Calculated properties

AlCV2 in No. 194, point defect Ta_i by RPBE on r²SCAN geometries (remark: not checked against measurements; it pushes an atom of V off its site) -> Ta defect formation energy (reference: elemental bulk Ta) 3.96 eV
NTa2 in No. 162, point defect S_i, most stable site, S taken from S2 gas by PBEsol on rescaled r²SCAN geometries (remark: not checked against measurements; the lowest interstitial has a host atom off its site, which may take a high barrier to reach; in the undisturbed crystal it would dissolve less, bind to vacancies more strongly and perhaps move faster) -> solution energy E_sol excluding zero-point energy 1.73 eV, solution energy including r2SCAN zero-point energy 1.79 eV
amorphous Hf2Si2O5N2, one triplet O2 molecule, at one cell's lowest site, centred 2.44 Å from the nearest atom of the undisturbed glass, closest contact O to O 2.64 Å by PBE0-D3(BJ) on r²SCAN+rVV10 geometries (remark: not checked against measurements; a learned potential made the glass; the search can miss sites where the gas takes an electron or reacts) -> E_sol (vs. free gas, < 0 if bound) 0.20 eV
amorphous Y2Si2O7, one N2 molecule, at one cell's lowest site, centred 2.23 Å from the nearest atom of the undisturbed glass, closest contact N to O 2.57 Å by PBE0-D3(BJ) on r²SCAN+rVV10 geometries (remark: not checked against measurements; a learned potential made the glass; bonds of the glass change) -> E_sol (vs. free gas, < 0 if bound) 0.39 eV
Pd2Si in P-62m, interstitial Ir by r²SCAN (remark: not checked against measurements; it pushes an atom of Pd off its site) -> Ir defect formation energy (reference: elemental bulk Ir) 0.45 eV
CMo2 in No. 60, point defect Fe_Mo by r²SCAN (remark: not checked against measurements) -> Fe impurity formation energy, referenced to bulk Fe and bulk Mo 0.90 eV
an extra Ti atom in amorphous Al3O3N, charge +2, Fermi level at mid-gap, mean over cells' lowest sites by HSE06 on r²SCAN geometries (remark: not checked against measurements; a learned potential made the glass) -> solution energy (atomic Ti reference) -4.91 eV
AuAl2 in Fm-3m, Si on Au's site by RPBE on r²SCAN geometries (remark: not checked against measurements) -> Si impurity formation energy, referenced to bulk Si and bulk Au 1.51 eV
Al3Ni2 in No. 164, point defect Cr_Al, the lowest of the inequivalent sites by r²SCAN (remark: not checked against measurements) -> Cr impurity formation energy, referenced to bulk Cr and bulk Al 1.88 eV
NbSi2 in No. 180, point defect Os_Si by r²SCAN (remark: not checked against measurements) -> Os impurity formation energy, referenced to bulk Os and bulk Si 2.34 eV
N5Ta4 in No. 87, point defect Ga_N, the lowest of the inequivalent sites, rich limits set by the pure elements or spontaneous vacancies, ignoring other compounds by RPBE on r²SCAN geometries (remark: not checked against measurements) -> heat of solution of bulk gallium at the Ta-rich limit 2.75 eV, heat of solution of bulk gallium at the N-rich limit 4.16 eV
AlN2Ti in No. 141, point defect Sb_i, an ordered alloy by RPBE on r²SCAN geometries (remark: not checked against measurements; it pushes an atom of N off its site) -> Sb defect formation energy (reference: elemental bulk Sb) 13.33 eV
PtAl2 in Fm-3m, Co on Pt's site, rich limits set by the pure elements or spontaneous vacancies, ignoring other compounds by optB86b-vdW on r²SCAN geometries (remark: not checked against measurements) -> heat of solution of bulk cobalt at the Pt-rich limit 1.81 eV, heat of solution of bulk cobalt at the Al-rich limit -0.85 eV
Ru2Al3 in I4/mmm, Ga on Ru's site by r²SCAN (remark: not checked against measurements) -> Ga impurity formation energy, referenced to bulk Ga and bulk Ru 1.81 eV
CNTi2 in No. 141, point defect Zn_C, an ordered alloy by RPBE on r²SCAN geometries (remark: not checked against measurements) -> Zn impurity formation energy, referenced to bulk Zn and diamond 4.67 eV
CMo in No. 187, point defect Rh_C by RPBE on r²SCAN geometries (remark: not checked against measurements) -> Rh impurity formation energy, referenced to bulk Rh and diamond 6.19 eV
IrSi in No. 62, Si-site vanadium by RPBE on r²SCAN geometries (remark: not checked against measurements) -> V impurity formation energy, referenced to bulk V and bulk Si 1.24 eV
amorphous SnO2, one Ar atom, at one cell's lowest site, centred 1.42 Å from the nearest atom of the undisturbed glass, closest contact Ar to O 2.47 Å by r²SCAN on r²SCAN+rVV10 geometries (remark: not checked against measurements; a learned potential made the glass; bonds of the glass change) -> E_sol (vs. free gas, < 0 if bound) 2.18 eV
amorphous Si3N4 with one added Fe atom, charge -1, Fermi level at mid-gap, mean over cells' lowest sites by PBEsol on r²SCAN geometries (remark: not checked against measurements; a learned potential made the glass; the guest binds to a flaw of the glass in some cells; this method may prefer other sites) -> formation energy in the Fe-rich limit (bulk Fe reference) 2.16 eV, solution energy (atomic Fe reference) -3.50 eV
Ni2Si in No. 62, point defect Li_Ni, the lowest of the inequivalent sites by optB86b-vdW on r²SCAN geometries (remark: not checked against measurements) -> Li impurity formation energy, referenced to bulk Li and bulk Ni 0.36 eV
RuTi in Pm-3m, Ir on Ru's site, rich limits set by the pure elements or spontaneous vacancies, ignoring other compounds by PBEsol on r²SCAN geometries (remark: not checked against measurements) -> heat of solution of bulk iridium at the Ru-rich limit -0.41 eV, heat of solution of bulk iridium at the Ti-rich limit -1.92 eV
As2Se3 in non-crystalline form, one He atom, at one cell's lowest site, centred 2.81 Å from the nearest atom of the undisturbed glass, closest contact He to Se 3.12 Å by rev-vdW-DF2 on r²SCAN+rVV10 geometries (remark: not checked against measurements; a learned potential made the glass) -> E_sol (vs. free gas, < 0 if bound) 0.05 eV
Al in No. 225, point defect Ti_Al by PBEsol on r²SCAN geometries (remark: not checked against measurements) -> Ti defect formation energy (reference: elemental bulk Ti) -1.03 eV
Co in No. 194, point defect F_i, ferromagnetic, most stable site, F next to 6 Co, F taken from HF with release of H2 by RPBE (remark: not checked against measurements) -> solution energy E_sol excluding zero-point energy 4.33 eV, ZPE-corrected solution energy 4.29 eV